{"formula": "reaction intermediate for cleavage of the Zn–S bond in Zn(OH)(H2O)2-SH (ZnS cluster model) by H3PO4 in aqueous solution", "case": "3 further explicit waters, etchant at 1 mol/L, a path on which the metal first binds the new group; at this point: with the bond whole and a new group other than water on the metal", "xc": "B3LYP-D4/C-PCM", "length of the Zn–S bond to the leaving group [angstrom]": 2.284}